Simulation summary

Calculations on O interstitial near the amorphous Al₂O₃/amorphous InGa₃Zn₂O₈ interface (d = 5.8 Å from interface 1 into the a-InGa₃Zn₂O₈, bonded to 1 O (charge +2), bonded to 1 Ga, 2 In and 1 Zn (charge -2)) with r²SCAN (remark: one site in one model; the glass itself may hold the carrier; the same calculation in HSE06 missed its lab check) yield a trap energy E_T − E_V for the +2/+1 transition, with respect to the a-InGa₃Zn₂O₈ valence band of 0.18 eV.